DFT results

According to HSE, the (Mg$_{Si}$ + O$_{C}$) complex in 4H-SiC in No. 186 (4H polytype, charge +1, spin 1/2, on the hexagonal site of C and the quasi-cubic site of Si, about C1 symmetry, nucleus: Si with 4 C at 1.85 to 1.89 Å, 1.85 Å from the atom with the most spin, the lower in isotropic coupling's size of 2 such) (remark: the isotropic part lacks core polarization) has an isotropic ²⁹Si hyperfine coupling a of 28.8 MHz and an axial ²⁹Si hyperfine coupling b (A∥ = a + 2b) of 0.43 MHz.